Crystal; System; Method; Remark; Result
Si(100)-(2×1):I with one I per dimer atom; etch step (*Si)2(*SiI)SiI + Cl2(g) → (*Si)2SiICl + *SiICl (Cl2 breaking the Si-Si dimer bond), supercell cross-section 1.18 nm²; HSE06-D3(BJ)//r2SCAN+rVV10; "includes the strain of a crowded layer; its k-points omit Γ, so the gap may be too wide"; "computed electronic band gap of the thin slab prior to the step, with surface states included 1.85 eV; vacuum-referenced highest occupied eigenvalue of the slab prior to the step -5.86 eV; pre-reaction lowest unoccupied energy level of the slab with respect to vacuum -4.02 eV; computed electronic band gap of the product-adsorbed thin slab, with surface states included 1.80 eV"
α-cristobalite SiO2(101) surface with 4.9 single silanol groups/nm²; "reaction Sn-O-H* + GaMe3 → Sn-O-GaMe2* + CH4 (next cycle's ligand exchange; following O-H* + SnCl4 → O-SnCl3* + HCl and then O-SnCl3* + H2O → O-SnCl2(OH)* + HCl and then O-SnCl2(OH)* + H2O → O-SnCl(OH)2* + HCl and then O-SnCl(OH)2* + H2O → O-Sn(OH)3* + HCl; the grafted Sn is bonded to one O and one OH of the surface), slab area 1.63 nm² per cell"; HSE06-D3(BJ)//r2SCAN+rVV10; the starting surface has a lower form; "computed thin-slab band gap with surface states for the starting surface 6.18 eV; position of the slab's highest filled level on the vacuum scale prior to the reaction step -8.82 eV; lowest unoccupied energy level of the starting slab with respect to vacuum -2.64 eV; computed thin-slab E_g at the TS including surface states 4.80 eV; computed thin-slab band gap with surface states for the product surface after any gaseous product has desorbed 4.54 eV; position of the slab's highest filled level on the vacuum scale following the reaction and release of any volatile product -7.08 eV"
hydroxylated α-Al2O3(0001) with 5.1 terminal and 5.1 bridging OH per nm²; "reaction O-H* + Si2Cl6 → O-Si(SiCl3)Cl2* + HCl (first ligand exchange; SiCl3 = trichlorosilyl), slab area 1.37 nm² per cell"; HSE06-D3(BJ)//r2SCAN+rVV10; -; "computed thin-slab band gap with surface states for the starting surface 6.73 eV; position of the slab's highest filled level on the vacuum scale prior to the reaction step -8.36 eV; lowest unoccupied energy level of the starting slab with respect to vacuum -1.63 eV; computed thin-slab E_g at the TS including surface states 6.04 eV; computed thin-slab band gap with surface states for the product surface after any gaseous product has desorbed 6.44 eV; position of the slab's highest filled level on the vacuum scale following the reaction and release of any volatile product -8.36 eV"
slab of Ge(111) whose top-layer atoms are each capped with one H; "etch step (*Ge)2GeF2 + HF(g) + HF(g) → (*Ge)GeF3 + *GeH + HF(g) (HF breaking the Ge-Ge back bond, with a second HF as the proton's relay; once the site has reacted with 1 HF), supercell cross-section 1.25 nm²"; r2SCAN+rVV10; its k-points omit Γ, so the gap may be too wide; "computed electronic band gap of the thin slab prior to the step, with surface states included 1.55 eV; computed E_g of the thin slab at the TS, surface states included 1.17 eV; computed electronic band gap of the thin slab model at the end of the step, including surface states, with any evolved gas removed 1.48 eV"